{"formula": "Na3InCl4", "sg": "R3m", "xc": "r2SCAN", "magnetic moment [Bohr magnetons per atom]": 0.00}
{"formula": "Na2ZnSnS4", "sg": "I-42m", "xc": "r²SCAN+rVV10", "magnetic moment [Bohr magnetons per atom]": 0.00}
{"formula": "aluminogermanate sodalite Na4Al3Ge3O12I", "xc": "r2SCAN", "magnetic moment [Bohr magnetons per atom]": 0.00}
{"formula": "RbCl", "sg": "F-43m", "xc": "PBEsol", "magnetic moment [Bohr magnetons per atom]": 0.00}
{"formula": "Ni3Ga2Ge", "sg": "P6/mmm", "xc": "r2SCAN", "magnetic moment [Bohr magnetons per atom]": 0.00}
{"formula": "Rh2BeGe", "sg": "Fm-3m", "xc": "r2SCAN", "magnetic moment [Bohr magnetons per atom]": 0.00}
{"formula": "Hg3(SO4)S2", "sg": "Cm", "xc": "rev-vdW-DF2", "magnetic moment [Bohr magnetons per atom]": 0.00}
{"formula": "RbTeO2F", "sg": "P21/m", "xc": "r2SCAN", "magnetic moment [Bohr magnetons per atom]": 0.00}
{"formula": "SrZn2Ge2", "sg": "I4/mmm", "xc": "r2SCAN", "magnetic moment [Bohr magnetons per atom]": 0.00}
{"formula": "YbAuHg", "sg": "P-62m", "xc": "r2SCAN", "magnetic moment [Bohr magnetons per atom]": 0.00}
{"formula": "KTlWO4", "sg": "P-1", "xc": "r²SCAN+rVV10", "magnetic moment [Bohr magnetons per atom]": 0.00}
{"formula": "Zr2Tl2Pb5C", "sg": "P-3m1", "xc": "r2SCAN", "magnetic moment [Bohr magnetons per atom]": 0.00}
{"formula": "Na2SO4·H2O", "sg": "P21", "xc": "r2SCAN", "magnetic moment [Bohr magnetons per atom]": 0.00}
{"formula": "Hf2AuC", "sg": "P63/mmc", "xc": "PBEsol", "magnetic moment [Bohr magnetons per atom]": 0.00}
{"formula": "NaBa3Ir4", "sg": "P63/mmc", "xc": "r²SCAN+rVV10", "magnetic moment [Bohr magnetons per atom]": 0.00}
{"formula": "Ti2NbGeC2", "sg": "P63/mmc", "xc": "PBEsol", "magnetic moment [Bohr magnetons per atom]": 0.00}
{"formula": "Sr2YSbO6", "sg": "Fm-3m", "xc": "HSE06", "magnetic moment [Bohr magnetons per atom]": 0.00}
{"formula": "NaLiBeF4", "sg": "Pnma", "xc": "r2SCAN", "magnetic moment [Bohr magnetons per atom]": 0.00}
{"formula": "PtPS", "sg": "P21/c", "xc": "r2SCAN", "magnetic moment [Bohr magnetons per atom]": 0.00}
{"formula": "SiHBr", "sg": "P21/m", "xc": "r²SCAN+D4", "magnetic moment [Bohr magnetons per atom]": 0.00}
{"formula": "TlVS3", "sg": "Cmc21", "xc": "r²SCAN+rVV10", "magnetic moment [Bohr magnetons per atom]": 0.00}
{"formula": "NiGeSe", "sg": "P21/c", "xc": "r²SCAN+rVV10", "magnetic moment [Bohr magnetons per atom]": 0.00}
{"formula": "cubic antiperovskite Mg3AsN", "xc": "HSE06", "magnetic moment [Bohr magnetons per atom]": 0.00}
{"formula": "BiBr3", "sg": "Pnnm", "xc": "r²SCAN+D4", "magnetic moment [Bohr magnetons per atom]": 0.00}
{"formula": "Cs2PbBi2Te5", "sg": "R-3m", "xc": "r²SCAN+rVV10", "magnetic moment [Bohr magnetons per atom]": 0.00}
{"formula": "TiVH3", "sg": "P4/nmm", "xc": "r2SCAN", "magnetic moment [Bohr magnetons per atom]": 0.00}
{"formula": "Th3IrBe2Al3", "sg": "P-62m", "xc": "r2SCAN", "magnetic moment [Bohr magnetons per atom]": 0.00}
{"formula": "Na2Sr(CO3)2", "sg": "R3", "xc": "r2SCAN", "magnetic moment [Bohr magnetons per atom]": 0.00}
{"formula": "LiRhAs", "sg": "Pnma", "xc": "r2SCAN", "magnetic moment [Bohr magnetons per atom]": 0.00}
{"formula": "α-SnO", "xc": "r2SCAN", "magnetic moment [Bohr magnetons per atom]": 0.00}
{"formula": "KBe2Br3Cl2", "sg": "C2", "xc": "r²SCAN+rVV10", "magnetic moment [Bohr magnetons per atom]": 0.00}
{"formula": "NbS2BrCl", "sg": "P-1", "xc": "r²SCAN+rVV10", "magnetic moment [Bohr magnetons per atom]": 0.00}